Simulation summary

At the ωB97M-V//PBE0-D3(BJ) in PySCF level, the gas-phase reaction InMe2(OSiH3) → InMe(OSiH3) + Me (remark: not checked against measurements) shows a BDE_298 of 265.4 kJ mol⁻¹.
According to r²SCAN-D4//PBE0-D3(BJ), the gas-phase reaction InCl(NMe2)2 → In(NMe2)2 + Cl (remark: not checked against measurements; a structure keeps a stray imaginary mode) has a BDE_298 of 366.6 kJ mol⁻¹.
According to ωB97M-V//PBE0-D3(BJ), the gas-phase reaction GaCl2(StBu) → GaCl2 + StBu (remark: not checked against measurements) has a BDE_298 of 322.1 kJ mol⁻¹, a ΔG (298 K, 1 bar) of 267 kJ mol⁻¹, a ΔG (500 K, 1 bar) of 228 kJ mol⁻¹ and a ΔG (700 K, 1 bar) of 188 kJ mol⁻¹.
According to ωB97M-V//PBE0-D3(BJ) in PySCF, the gas-phase reaction CdEt → Cd + Et has a BDE_298 of 24.7 kJ mol⁻¹.
According to CCSD(T)//PBE0-D3(BJ), the gas-phase reaction V(NtBu)Me3 → V(NtBu)Me2 + Me has a BDE_298 of 251.4 kJ mol⁻¹.
According to ωB97M(2)//PBE0-D3(BJ), the gas-phase reaction NbF5(OH2) → NbF5 + H2O (remark: not checked against measurements) has a BDE_298 of 79.6 kJ mol⁻¹.
At the PBE0-D3(BJ) level, the gas-phase reaction Ti(OMe)4(NCMe) → Ti(OMe)4 + MeCN (NCMe: acetonitrile) (remark: not checked against measurements; a ligand is only loosely held) shows a BDE_298 of 23.0 kJ mol⁻¹ and a ΔrS(298 K, 1 bar) of 131 J/(mol K).
According to r²SCAN-D4//PBE0-D3(BJ), the gas-phase reaction TiCl4(py) → TiCl4 + pyridine (py: pyridine) (remark: not checked against measurements) has a BDE_298 of 60.7 kJ mol⁻¹.
At the CCSD(T)//PBE0-D3(BJ) level, the gas-phase reaction CoMe(CO)4 → Co(CO)4 + Me (remark: a large T1 diagnostic) shows a BDE_298 of 186.7 kJ mol⁻¹.
According to ωB97M(2)//PBE0-D3(BJ), the gas-phase reaction HfCl3(OCH2CF3) → HfCl3 + OCH2CF3 (remark: not checked against measurements) has a BDE_298 of 516.6 kJ mol⁻¹.
According to CCSD(T)//PBE0-D3(BJ), the gas-phase reaction SnMe3(SiH3) → SnMe2(SiH3) + Me has a BDE_298 of 285.1 kJ mol⁻¹.
According to ωB97M-V//PBE0-D3(BJ), the gas-phase reaction Sc(tBu)3 → Sc(tBu)2 + tBu (remark: not checked against measurements) has a BDE_298 of 259.9 kJ mol⁻¹, a ΔG (298 K, 1 bar) of 198 kJ mol⁻¹, a ΔG (500 K, 1 bar) of 155 kJ mol⁻¹ and a ΔG (700 K, 1 bar) of 113 kJ mol⁻¹.
According to PBE0-D3(BJ), the gas-phase reaction ZrH → Zr + H (remark: not checked against measurements; spin-orbit coupling is treated only roughly; a ground state's spin is unsure) has a BDE_298 of 275.5 kJ mol⁻¹ and a ΔrS(298 K, 1 bar) of 80 J/(mol K).
At the r²SCAN-D4//PBE0-D3(BJ) level, the gas-phase reaction Zr(CF3)(NMe2)3 → Zr(CF3)(NMe2)2 + NMe2 (remark: not checked against measurements; a species has a lower, rearranged form) shows a BDE_298 of 354.9 kJ mol⁻¹.
According to ωB97M-V//PBE0-D3(BJ), the gas-phase reaction CuCp(NH3) → CuCp + NH3 (remark: this method missed its lab check) has a BDE_298 of 137.0 kJ mol⁻¹, a ΔG (298 K, 1 bar) of 107 kJ mol⁻¹, a ΔG (500 K, 1 bar) of 84 kJ mol⁻¹ and a ΔG (700 K, 1 bar) of 61 kJ mol⁻¹.
According to r²SCAN-D4//PBE0-D3(BJ), the gas-phase reaction Ru(CO)4(thf) → Ru(CO)4 + THF (thf: tetrahydrofuran) (remark: this method missed its lab check) has a BDE_298 of 70.9 kJ mol⁻¹.